crystal  space group  method  theoretical band gap [eV]
YScGa6N8  C2/m  PBE0+D3(BJ)  1.71